Computed values

LiAsCr$_4$O$_8$ (I$\bar{4}$m2), (001)-plane biaxial strain: +1%; vdW-DF; largest spin moment on one atom 2.672 μB